Crystal; Theory; Atomic volume [A^3/atom]
wurtzite boron antimonide; r²SCAN-L; 18.1